First-principles data

SiH2I2* on Co/Si-terminated CoSi(100) precovered with 8.5 Cl*/nm², simulation cell of 1.17 nm² in the surface plane; rev-vdW-DF2 (remark: a rough estimate, and no saddle); energy barrier for the molecule to penetrate the adlayer, relative to the gas phase: 0.95 eV
Sc(acac)3 adsorbed on Al/Sc-terminated Al3Sc(111) precovered with 2.5 CH3CH(CH2)CH3 per nm², 2.03 nm² cell, acac: acetylacetonate; optB88-vdW//rev-vdW-DF2 (remark: a rough estimate, and no saddle); energy barrier for the molecule to penetrate the adlayer, relative to the gas phase: -0.02 eV
PtCl2(CO)2 adsorbed on Si-terminated PtSi(011) (axes b < a < c) precovered with 5.7 Cl per nm², simulation cell of 1.58 nm² in the surface plane; rev-vdW-DF2 (remark: a rough estimate, and no saddle; the path's top lies elsewhere); energy barrier for the molecule to penetrate the adlayer, relative to the gas phase: 0.72 eV
AlCl3 adsorbed on the CO-precovered (8.5 nm⁻²), Al/Ni-terminated NiAl(110) surface, simulation cell of 0.94 nm² in the surface plane; RPBE//rev-vdW-DF2 (remark: a rough estimate, and no saddle; the path's top lies elsewhere); energy barrier for the molecule to penetrate the adlayer, relative to the gas phase: 2.76 eV